Simulation summary

In3Al2Ga2P2As5 [Cm, monoclinic] by PBEsol -> compression modulus 67 GPa
RhPt3Zn4 [P4/mmm, tetragonal] by SevenNet-0 (machine-learned potential) -> compression modulus 163 GPa
Pd5AuCu4 [Amm2, orthorhombic] by SevenNet-0 (machine-learned potential) -> compression modulus 157 GPa
Mg2In7 [P-31m, trigonal] by PET-OMat-S (machine-learned potential) -> compression modulus 34 GPa
Zn2Cd4S5Se [P1, triclinic] by r2SCAN -> compression modulus 64 GPa
KCuTe [P-6m2, hexagonal] by SevenNet-l3i5 (machine-learned potential) -> compression modulus 27 GPa
Ta4Mn5NbNi2 [C2/m] by PBEsol -> compression modulus 255 GPa
ScRhAs [Pnma, orthorhombic] by PET-MAD-S 1.6 (machine-learned potential) -> compression modulus 125 GPa
SbSeBr [P3m1, trigonal] by rVV10 -> compression modulus 28 GPa
CdHg3Zn2S6 [P3m1, trigonal] by SevenNet-l3i5 (machine-learned potential) -> compression modulus 55 GPa
Si4TeS7 [P1, triclinic] by r2SCAN+D3(BJ) -> compression modulus 15 GPa
Ba2Au3Ge [Pmm2, orthorhombic] by PBEsol -> compression modulus 52 GPa
Mg2La3In4 [C2/m, monoclinic] by PET-MAD-S 1.6 (machine-learned potential) -> compression modulus 50 GPa
MgPt4Pd4 [I4/mmm, tetragonal] by PBEsol -> compression modulus 214 GPa
Pd2Ni2SnGe [P-1] by PBEsol -> compression modulus 163 GPa
K2TeI4 [I4/mmm, tetragonal] by PBEsol -> compression modulus 9 GPa